RPBE//rev-vdW-DF2 run on the reaction CH2C(O)NC* → CHC(O)NC* + H* on Ru(10-15) finished: energy barrier for the surface reaction from the adsorbed initial state = 1.18 eV
rev-vdW-DF2 run on MoF6* → MoF5* + F* on Mo(111) (remark: this method missed its lab check; the saddle is mainly another motion than the bond's breaking) finished: energy barrier for the surface reaction from the adsorbed initial state = 0.08 eV, transition-state energy relative to the gas-phase reactant = -3.17 eV